| crystal | system | functional | remark | result |
|---|---|---|---|---|
| a Si dangling bond (backed by three N) near the interface of Si3N4 on the polar faces of GaN | 1.0 Å into the amorphous Si3N4 from interface 2, the N face, (000-1), of GaN against Si3N4 | HSE06 hybrid DFT | one site in one model; one charge is only metastable; this method missed its lab check | E_T,vert(-1→0) − E_V(GaN) 2.00 eV; reorganisation energy released in charge state 0 after vertical charge transition from -1 1.23 eV; 1D configuration coordinate offset ΔQ, charge states 0/-1 2.3 amu^½ Å |
| V_O near the Al₂O₃/GaN(0001) interface | 3.8 Å into the amorphous Al2O3 from interface 2, the N face, (000-1), of GaN against Al2O3, at a site bonded to 4 Al | HSE06 hybrid DFT | one site in one model; one charge is only metastable; the glass itself may hold the carrier; not converged with the cell's size; a lower structure may be missing; this method missed its lab check; includes rebonding | E_T,vert(+1→+2) − E_V(GaN) 1.69 eV; reorganisation energy released in charge state +2 after vertical charge transition from +1 1.90 eV; 1D configuration coordinate offset ΔQ, charge states +2/+1 6.3 amu^½ Å |
| an N vacancy near the interface of pseudomorphic Al0.25Ga0.75N on GaN(0001) | 0.9 Å into the GaN from interface 2, the N face, (000-1), of GaN against Al0.25Ga0.75N, at a site bonded to 1 Al + 3 Ga | HSE06 hybrid DFT | one site in one model; a metastable level; this method missed its lab check | E_T,vert(+2→+1) − E_V(GaN) 1.42 eV; reorganisation energy released in charge state +1 after vertical charge transition from +2 0.98 eV; E_T,vert(+1→+2) − E_V(GaN) -0.35 eV; reorganisation energy released in charge state +2 after vertical charge transition from +1 0.79 eV; 1D configuration coordinate offset ΔQ, charge states +2/+1 3.4 amu^½ Å |
| Ga DB backed by three N atoms near the GaN(1-100)/SiO₂ interface | 0.6 Å into the GaN from interface 1 | HSE06 hybrid DFT | one site in one model; one charge is only metastable; this method failed its lab check on Si and SiC | E_T,vert(-1→0) − E_V(GaN) 2.65 eV; reorganisation energy released in charge state 0 after vertical charge transition from -1 1.09 eV; 1D configuration coordinate offset ΔQ, charge states 0/-1 3.4 amu^½ Å |